Simulation summary

PBEsol gives a nanosheet of CdCl$_2$ (remark: doubtful) a hole mass (harmonic mean over directions) of 1.207 m_e.